Computed values

## intermetallic Sc3Co2Ga in P4/mmm, no. 123, -2.4% uniaxial strain along [001]
HSE06 results
average volume per atom: 17.2 Å3/atom